Computed values

MS-PBEl gives the (001) facet of Ti₅C₄O in Immm (film thickness 22.8 Å) a workfunction of 3.29 eV.
v2-sregTM gives the (110) facet of Ti₄Ta₂C₅ in C2/m (film thickness 4.4 Å) a workfunction of 3.28 eV.
SG4 gives the (001) facet of LaNiGe₂ in Cmcm (film thickness 6.3 Å) a workfunction of 3.71 eV.
DFT-PBEsol predicts that a (0001) film of AuCu2Sn4 (about 9 Å thick (on the ordered crystal's own axes), with Bi for the outermost Sn) has a workfunction of 4.25 eV.